According to HSE12s, MgRh₅ in R32, rhombohedral ((0001) in-plane biaxial strain of +2.4%, no out-of-plane cell relaxation) has a calculated bandgap of 0.00 eV.

At the PET-OMat-S (machine-learned potential) level, Al₂Ga₃P₃Sb₂ in Imm2, orthorhombic (-3% biaxial strain parallel to (001)) shows a min. optical phonon freq. at Γ (imag. as negative) of 44.48 cm^-1.

At the PET-OMAD-S (machine-learned potential) level, Ag₂MgSi₂Sr in P-3m1, trigonal shows an elastic stiffness c44 of 28.60 GPa, a Poisson's ratio (Hill) of 0.281, a polycrystalline longitudinal elastic wave velocity vl of 4.519 km s⁻¹, a transverse sound velocity vt of the polycrystalline aggregate of 2.495 km s⁻¹ and a Debye temperature (elastic) of 304.3 K.

According to HISS, TiGe in P-6m2 has an average DOS within approximately ±0.2 eV of the Fermi level of 0.414 states/eV per atom, a spin polarization ratio near the Fermi energy of -40.62 % and a maximum local spin moment of 1.385 μ_B.